DFT results

Pt7Cu on 4H-SiC(0001) was studied in DFT-r2SCAN, where its γ_int equals -0.79 J/m^2. Within DFT-r2SCAN, MoSi2 on InAs(110) is found to have a γ_int of 1.87 J/m^2.